Computed values

Re grown pseudomorphically on Au(110) / r2SCAN+rVV10 (remark: this method missed its lab check on wetting) / per-atom energy of added monolayer 3 with the unstrained bulk metal as zero: -0.17 eV
Al grown pseudomorphically on Pt(110) / r2SCAN+rVV10 (remark: this method missed its lab check on wetting; the program warned about an electronic state; the slab's magnetism may be an artefact) / per-atom energy of added monolayer 3 with the unstrained bulk metal as zero: -0.33 eV
Ru grown pseudomorphically on Ag(110) / rev-vdW-DF2 (remark: the same calculation in r2SCAN+rVV10 missed its lab check on wetting; two layers have merged into one denser, buckled layer) / per-atom energy of added monolayer 3 with the unstrained bulk metal as zero: 0.32 eV
pseudomorphic Rh on Ni(100) / RPBE (remark: the same calculation in r2SCAN+rVV10 missed its lab check on wetting) / per-atom energy of added monolayer 3 with the unstrained bulk metal as zero: 0.25 eV
Co grown pseudomorphically on Pd(111) / r2SCAN+rVV10 (remark: this method missed its lab check on wetting; the slab's magnetism may be an artefact; the reference is hcp Co, though this method puts fcc lower) / per-atom energy of added monolayer 3 with the unstrained bulk metal as zero: 0.23 eV
Ni grown pseudomorphically on Ir(110) / RPBE (remark: the same calculation in r2SCAN+rVV10 missed its lab check on wetting; two layers have merged into one denser, buckled layer) / per-atom energy of added monolayer 3 with the unstrained bulk metal as zero: 0.13 eV
pseudomorphic Ti on bare c-TaN(100) / rev-vdW-DF2 (remark: the same calculation in r2SCAN+rVV10 missed its lab check on wetting; a layer relaxed to another structure in this method; a soft, vacancy-free slab, unlike the real crystal; the slab's layers can slide, which moves energies by 0.2 eV) / per-atom energy of added monolayer 3 with the unstrained bulk metal as zero: 0.14 eV
Co grown pseudomorphically on Au(110) / RPBE (remark: the same calculation in r2SCAN+rVV10 missed its lab check on wetting; two layers have merged into one denser, buckled layer) / per-atom energy of added monolayer 3 with the unstrained bulk metal as zero: -0.15 eV / energy to add 2 monolayers together from the unstrained bulk metal, per cell with one atom in each: 1.95 eV
Ag grown pseudomorphically on Pd(100) / rev-vdW-DF2 (remark: the same calculation in r2SCAN+rVV10 missed its lab check on wetting) / per-atom energy of added monolayer 3 with the unstrained bulk metal as zero: 0.02 eV
Co grown pseudomorphically on Ni(111) / PBEsol (remark: the same calculation in r2SCAN+rVV10 missed its lab check on wetting; the program warned about an electronic state) / per-atom energy of added monolayer 3 with the unstrained bulk metal as zero: 0.05 eV
Re grown pseudomorphically on Ti(0001) / rev-vdW-DF2 (remark: the same calculation in r2SCAN+rVV10 missed its lab check on wetting; the slab's magnetism may be an artefact; a layer relaxed to another structure in this method) / per-atom energy of added monolayer 3 with the unstrained bulk metal as zero: 0.26 eV
W grown pseudomorphically on Mo(100) / r2SCAN+rVV10 (remark: this method missed its lab check on wetting; the slab's magnetism may be an artefact) / per-atom energy of added monolayer 3 with the unstrained bulk metal as zero: -0.01 eV